DFT results

r²SCAN+rVV10 run on nickel at the coincidence interface joining Cu(111) to a graphene bilayer, substitution on the most compressed Cu site at one solute atom per 0.66 nm², 12:13 surface-cell supercell, twisted 16.1°, graphene strained by -1.5% and -1.5% (remark: not checked against measurements; an idealized interface, with no sites tried inside the graphene) finished: dopant or impurity segregation energy, bulk Cu substitutional site as zero (negative if trapped) = 0.02 eV
DFT (r2SCAN) run on Si at the Σ11 (332)[1-10] symmetric tilt grain boundary of fcc Cu, one solute per 1.20 nm² of GB, occupying the Cu site that is most compressed (remark: this method missed its lab check) finished: dopant or impurity segregation energy, bulk Cu substitutional site as zero (negative if trapped) = 0.04 eV